Computed values

r2SCAN+rVV10 run on clean NiSi(010) slab (Miller indices referred to the Pnma cell with b shortest), surface Ni atom (bonded to 4 Si, and to C of the adsorbate; 0.3 Å above the adsorbate-free surface's top heavy atom; one of 2 alike) beside intact adsorbed W(CO)6, areal coverage of 0.89 per square nanometer (remark: the thin slab distorts; the surface is metastable, as it has a lower form; a bond of the surface opens) finished: shortest Ni-Si bond distance = 2.32 Å, maximum Ni–Si bond length = 2.47 Å, nickel–carbon bond distance to the adsorbate = 1.88 Å